{"compound": "an SnS-type monolayer of SnS", "system": "at +1% biaxial strain, in a form with no polar shift, on the polar form's lattice", "method": "r2SCAN+rVV10", "remark": "not checked against measurements", "energy relative to the polar form [meV per 4-atom cell]": 152.56}